MACE-MPA-0 (machine-learned potential) gives TiTcCoSn [F-43m, No. 216] a volume per atom of 14.9 A^3/atom.

DFT (PBEsol) predicts that TiCoCu2 [P4/mmm, No. 123] has a volume per atom of 11.9 A^3/atom.

SG4 predicts that Ga4P3Bi [P-43m, No. 215] has a volume per atom of 22.4 A^3/atom.

PET-OMat-S (machine-learned potential) gives Y2Co3Ge [P63/mmc, No. 194] a volume per atom of 15.9 A^3/atom.